[r2SCAN+rVV10] TaBr5 on clean Cu(111), non-dissociative adsorption, θ = 1.14 nm⁻²: shortest bond from adsorbate Ta to surface Cu = 2.52 angstrom, shortest bond from adsorbate Br to surface Cu = 2.51 angstrom, largest Δr(Br–Ta) upon adsorption = 0.242 angstrom